KI(100) [Fm-3m] on a Sr<sub>4</sub>As<sub>2</sub>O(001) [I4/mmm] substrate
functional: r2SCAN+rVV10
work of separation: 0.599 J/m^2
minimum atom–atom distance between film and substrate: 3.31 Å
interface dipole potential: 0.0917 eV

SrS(100) [Fm-3m] on a CdSe(10-10) [P6<sub>3</sub>mc] substrate
functional: r2SCAN+rVV10
work of separation: 0.459 J/m^2
minimum atom–atom distance between film and substrate: 2.64 Å
interface dipole potential: -1.86 eV